Simulation summary

compound; space group; case; functional; remark; result
Dy2O3; Ia-3; Au on Dy's site, on the 24d site with 6 O neighbours at a mean 2.28 Å; r²SCAN with HSE06 band edges; "spin-orbit coupling matters here, and is left out; less sure for a partly filled d or f shell; may be too deep; the host's gap may be too narrow"; "ε(0/2-) − E_v 2.74 eV; E_c − ε(0/2-) 2.71 eV"
sublimation Er2(OtBu)2(C5H5)4(s) → Er2(OtBu)2(C5H5)4(g); -; molecular crystal in the P21/c structure, primitive cell of 2 formula units; r²SCAN+rVV10//rev-vdW-DF2; the same calculation in rev-vdW-DF2 missed its lab check on differences between like compounds; "sublimation energy at 0 K without ZPE 179.9 kJ/mol; sublimation enthalpy ΔH_sub at 298 K 175.8 kJ/mol"
gas-phase reaction IrCp(CO)(NCMe) → IrCp(CO) + MeCN; -; NCMe: acetonitrile; a collision-limit estimate on PBE0-D3(BJ); "not checked against measurements; a ground state's spin is unsure"; log10(k∞,max/s⁻¹) at 200 °C 0.4
encounter complex of BBr3 and SiHCl preceding the gas-phase insertion that yields BBr2SiHBrCl; -; singlet state; ωB97M-V//ωB97X-D3(BJ); not checked against measurements; 298 K enthalpy referenced to the isolated reactants -81.7 kJ/mol
amorphous In-Zn oxide (In:Zn = 5:1); -; "O atom (bonded to 3 In and 1 Zn; 3.82 Å from the defect) at interstitial H (charge -1; as H on metal; nearest metals In at 1.9 Å, In at 1.9 Å, In at 3.2 Å, In at 3.2 Å and In at 3.5 Å)"; DFT-r2SCAN; "not checked against measurements; a learned potential made the glass; usually not the lowest form at this charge; includes a lasting rearrangement of the glass; without the cell's charged background, about 0.2 eV higher per unit of positive charge; with the core hole its sign may differ"; "initial-state O 1s core-level binding energy shift relative to the O average in the defect-free film 0.01 eV; initial-state O 1s core-level binding energy shift relative to the same atom in the defect-free structure 0.17 eV"
amorphous InGaZnO_x (In/Ga/Zn molar ratio 1/3/6); -; "Ga atom (neighbours O at 1.83, 1.85, 1.90 and 1.91 Å; nearest metal Zn at 2.93 Å), melt-quench model no. 5, without defects"; HSE06 ΔSCF on r²SCAN geometries; "not checked against measurements; a learned potential made the glass"; Ga 2p core-level binding energy shift relative to the Ga average in the defect-free film 0.08 eV
4H-SiC; P63mc; H on C's site, 4H polytype, quasi-cubic (k) C site, charge -1, H relaxed off the site, no free-carrier scattering, 1e20 defects/cm³; r²SCAN + T-matrix and Boltzmann transport; "this method missed its lab check on dopants that give free carriers; the defect's scattering is probably a little low; rough, as a distortion around the defect is nearly unstable"; "mean phonon-defect scattering rate τ⁻¹ at a frequency of 2 THz 15 ns⁻¹; mean phonon-defect scattering rate τ⁻¹ at a frequency of 3 THz 520 ns⁻¹; mean phonon-defect scattering rate τ⁻¹ at a frequency of 4 THz 130 ns⁻¹; mean phonon-defect scattering rate τ⁻¹ at a frequency of 6 THz 160 ns⁻¹; mean phonon-defect scattering rate τ⁻¹ at a frequency of 8 THz 120 ns⁻¹; mean phonon-defect scattering rate τ⁻¹ at a frequency of 12 THz 140 ns⁻¹"
Σ83 (735)[11-2] symmetric tilt grain boundary in rock-salt ZrN; -; -; DFT-r2SCAN; -; site-to-nucleus distance of the largest interstitial site 2.20 Å
Al(CH3)3 adsorbed on Al/Co-terminated CoAl(110) precovered with 6.6 Cl per nm²; -; 0.91 nm² cell; RPBE//rev-vdW-DF2; the same calculation in rev-vdW-DF2 missed its lab check on clean surfaces; E_ads (negative if bound) 0.19 eV
AlTi2C; P63/mmc, no. 194; Zn diffusion via vacancies, replacing aluminum, with an aluminum-site vacancy as its partner; RPBE on r²SCAN geometries; "the same calculation in r2SCAN missed its lab check; diffusion in real samples may be far faster"; Q with thermal equilibrium vacancies (relative to bulk Al) 3.51 eV
Si; -; complex formed by substitutional Al and substitutional Al (Al(Si)–Al(Si)), total magnetic moment 1 μB for q = -1 and 0 μB for q = -2; HISS; the pair isn't bound at some charges; "generalized coordinate change ΔQ, charge states -1/-2 1.31 amu^½ Å; maximum atomic displacement between charge states -1 and -2 0.10 Å"
Pd(111) (clean surface); -; "surface Pd atom (bonded to 9 Pd, and to F of the adsorbate; level with the adsorbate-free surface's top heavy atom; one of 3 alike) beside the adsorbed product of the step WF6 → WF5* + F*, areal coverage of 0.95 per square nanometer"; r²SCAN on r²SCAN+rVV10 geometries; the product may have lower forms; "ground-state Bader charge of Pd 0.15 e; Pd Bader charge (core-hole state, incl. hole charge) 0.30 e"
Ir(111) (clean); -; band of the twist of SiH2 bonded to three Ir (one mode per cell) at the reacting site before the step SiH3* → SiH2* + H* (earlier: SiH4 dissociates at its bond to H), 1.0 nm² per periodic cell; r²SCAN+rVV10; "not checked against measurements; one H had left the Si atom beforehand, which the equation doesn't show"; integrated IR absorption intensity per cell, polarised along the surface normal 0.6 km/mol
the reaction cyclo[CH(SiH)CHCHCHCH]* → (Cp)* + SiH* on Si-terminated HfSi(210) (axes b < c < a); -; -; r²SCAN+rVV10//rev-vdW-DF2; the same calculation in rev-vdW-DF2 missed its lab check; barrier height from the adsorbed reactant to the transition state 0.70 eV
bilayer of GaSe-type Ga2SeTe (Te-Ga-Ga-Se from the bottom) on ZrSe2 with its upper layer shifted 5/6 of the cell's long diagonal from AbC CbbC stacking; -; stacking letters from the bottom up, uppercase anions and lowercase cations, common strained lattice, AbC AccA at a shift of 1/3; r²SCAN+rVV10; "not checked against measurements; rough, as the gap is nearly or fully closed"; "energy relative to AbC AccA stacking 54.08 meV per unit cell; van der Waals gap (distance between facing atomic planes) 3.697 Å; change in electrostatic potential from the bottom vacuum to the top vacuum -193.5 mV"
amorphous In-Ga-Zn oxide (In:Ga:Zn = 3:1:1); -; "O atom (bonded to 3 In and 1 Ga; 3.96 Å from the defect) at an O vacancy holding one H (charge -1; as H on metal; the missing O was bonded to 2 In and 2 Zn; nearest metals Zn at 1.9 Å, In at 2.2 Å, In at 2.3 Å, Zn at 2.3 Å and Zn at 3.0 Å)"; DFT-r2SCAN; "not checked against measurements; a learned potential made the glass; it may ionize in a larger cell; metals trap two of the electrons, and in HSE06 such forms are almost never as stable as charge +1; without the cell's charged background, about 0.2 eV higher per unit of positive charge; with the core hole its sign may differ"; "initial-state O 1s core-level binding energy shift relative to the O average in the defect-free film 0.26 eV; initial-state O 1s core-level binding energy shift relative to the same atom in the defect-free structure -0.02 eV"
ScAl3; Pm-3m, no. 221; randomly distributed Ti_Sc substitutional defects, Sc-site fraction 48%, overall site fraction 12.0/100, no phonons, direction-averaged; PBEsol + Kubo-Greenwood; the extrapolation to zero broadening is over 20% unsure; "residual resistivity ρ_0 15.9 μΩ-cm; specific residual resistivity of the defects ρ_0/c 1.3 μΩ cm per % of sites"
gaseous NiCl2; -; name: nickel dichloride; G0W0@ωB97X-D3(BJ)//ωB97X-D3(BJ); not checked against measurements; "IE of occupied level 7, numbered from the top with degenerate levels merged 13.1 eV; IE of occupied level 8, numbered from the top with degenerate levels merged 13.5 eV; IE of occupied level 9, numbered from the top with degenerate levels merged 14.8 eV; IE of occupied level 10, numbered from the top with degenerate levels merged 15.3 eV; IE of occupied level 11, numbered from the top with degenerate levels merged 16.1 eV; IE of occupied level 12, numbered from the top with degenerate levels merged 16.1 eV"
a free-standing (210) film of 4 cation layers cut from brookite (Pbca) TiO2; -; indexed on a 9.2 × 5.4 × 5.1 Å cell, with 4 H2O taken up on each face per 73 Å² cell; PBEsol on r²SCAN+rVV10 geometries; the same calculation in r2SCAN+rVV10 missed its lab check; "surface energy γ (mean of both faces, relative to the crystal and free H2O at 0 K) -0.19 J/m2; reaction energy per H2O taken up by the bare film (negative if exothermic) -1.113 eV"
gaseous Ta(OEt)4; -; name: tetraethoxotantalum; binary-encounter-Bethe (BEB) theory on G0W0 levels//ωB97X-D3(BJ); not checked against measurements; "total electron-impact ionization cross section Q_ion(8 eV) 0.314 Å²; total electron-impact ionization cross section Q_ion(10 eV) 0.659 Å²; total electron-impact ionization cross section Q_ion(12 eV) 1.93 Å²; total electron-impact ionization cross section Q_ion(15 eV) 5.29 Å²; total electron-impact ionization cross section Q_ion(20 eV) 13.1 Å²; total electron-impact ionization cross section Q_ion(30 eV) 24.6 Å²"
β-Si3N4; P63/m, no. 176; complex formed by Ti substituting for Si and Mg substituting for Si (Ti(Si)–Mg(Si)), charge -1, spin 1/2, about C1 symmetry, nucleus: N with 3 Si at 1.74 to 1.76 Å, 2.86 Å from the atom with the most spin; r²SCAN on HSE06 geometries; -; "C_Q(¹⁴N) -1.50 MHz; spin density integrated over the atom's Voronoi cell 0.086 electrons"
Mg replacing W at the (114)[1-10] STGB in C11b WSi2; -; 1 solute atom per 0.82 nm²; DFT-PBEsol; not checked against measurements; minimum segregation energy over all sites, relative to a substitutional site in bulk WSi2 (negative if bound) -1.30 eV
CuAu-I ordered In0.5Ga0.5As; P-4m2, no. 115; complex formed by a missing As atom and Be substituting for Ga (v(As)–Be(Ga)), In and Ga in alternate (001) planes (the real alloy is mostly random), charge +2, Cs symmetry, atom: the defect's Be, with 3 As as neighbours; DFT-r2SCAN; -; "Einstein frequency along the stiffest axis (all other atoms fixed) 523 cm-1; Einstein wavenumber along the intermediate principal axis (all other atoms fixed) 508 cm-1; single-atom vibrational frequency in the softest direction with all other atoms frozen 296 cm-1"
hexagonal La2O3; P-3m1; Al on La's site next to interstitial H, charge -1, Cs symmetry, local vibrational mode: the 2nd highest of 7; HSE06 at r²SCAN's lattice; -; harmonic vibrational frequency (70-site supercell, single k-point) 920 cm-1
W(110) (clean surface); -; C atom (bonded to O and Ru, and to 3 W of the surface) of intact adsorbed RuCpEt(CO)2, areal coverage of 0.88 per square nanometer; PBEsol ΔSCF on r²SCAN+rVV10 geometries; not checked against measurements; core-level C 1s binding-energy shift (relative to C bonded to O and Ru in gaseous RuCpEt(CO)2, after adding the adsorbate-free surface's work function) -2.84 eV
aqueous-phase ligand substitution step [VO(H2O)5]²⁺ + NH2OH ⇄ [VO(NH2OH)(H2O)4]²⁺ + H2O; -; ligand, in any protonation state: hydroxylamine; PBE0-D3(BJ)/SMD//B3LYP-D4 with no outer waters; "the same calculation in ωB97M-V/SMD missed its lab check; the method's mean absolute error on like measurements is 10.0 log units"; binding constant expressed as log10 K at 25 °C 6.6
ZrO2 (orthorhombic, Pca21, polar) with 3.12% of the anions replaced by S; -; polarization flipped uniformly in a stress-free Zr32O62S2 cell, Pbcm route with oxygen moving to the other side of the cation planes; HSE06 on r²SCAN+rVV10 geometries; -; theoretical band gap E_g (at the transition state) 3.73 eV
amorphous-phase InGaZnO4; -; "O atom (neighbours Ga at 1.80 Å (which has 3 O), Ga at 1.86 Å (5 O), Zn at 2.00 Å (4 O); 3.19 Å from the defect) at an O vacancy holding one H (charge 0; as H on metal; the missing O was bonded to 2 Ga and 1 Zn; nearest metals Ga at 1.7 Å, Ga at 1.8 Å, Zn at 2.0 Å, Zn at 3.8 Å and In at 3.8 Å)"; LAK on r²SCAN geometries; "not checked against measurements; a learned potential made the glass; it may ionize in a larger cell; this form is never the stable one in HSE06"; "Fermi contact coupling A_iso of ¹⁷O -62.6 MHz; oxygen-17 principal hyperfine parameter A of smallest magnitude -48.1 MHz; intermediate-magnitude principal component of the oxygen-17 hyperfine interaction -48.5 MHz; oxygen-17 principal hyperfine parameter A of largest magnitude -91.3 MHz"
HCl on Si-terminated NiSi2(111) with 10.4 preadsorbed Si atoms per nm²; -; slab cell with a surface area of 1.15 nm²; rev-vdW-DF2; -; "net QTAIM charge on the adsorbate -0.16 e; ΔΦ_ads 0.24 eV; wavenumber of the stiffest harmonic adsorbate mode 1831 cm-1"
bond-breaking step MoO2I2* → MoO2I* + I* on oxygen-precovered molybdenum (321), 10.8 O nm⁻²; -; slab cell with a surface area of 1.11 nm²; harmonic transition-state theory on r²SCAN+rVV10//rev-vdW-DF2; "the same calculation in rev-vdW-DF2 missed its lab check on clean surfaces' barriers; the layer rearranges into a higher form than its reference, and a lower one may exist; it may split as it lands; may be too fast, as any rise to the separated fragments isn't counted"; "log10(k_f/s⁻¹) at 200 °C 7.5; log10(k_f/s⁻¹) at 300 °C 8.4; log10(k_f/s⁻¹) at 400 °C 9.0"
ZrC; Fm-3m, no. 225; Ir diffusion via vacancies, replacing carbon, with a carbon-site vacancy as its partner; DFT-r2SCAN; -; "Bader atomic charge of iridium in the transition-state configuration -1.33 e; m_Ir at the TS 0 μB; defect relaxation volume in the saddle-point configuration 23.2 Å³; d_min(Ir-C) at the TS 2.04 Å; d_min(Ir-Zr) at the TS 2.50 Å"
NbC; Fm-3m; Pt migration by the vacancy mechanism, on C's site, paired with a vacancy of C; DFT-r2SCAN; -; "net atomic charge of Pt from Bader analysis, lowest-energy state -1.27 e; Pt magnetic moment in the lowest-energy configuration 0 μB; ground-state relaxation volume 14.5 Å³; minimum Pt-Nb distance in the ground state 2.49 Å; minimum Pt-C distance in the ground state 3.18 Å"